Calculated properties

We ran rVV10 on Hg2 I2 P1 in P-1, No. 2 (remark: doubtful) and found that its m_e* is 0.33 mₑ.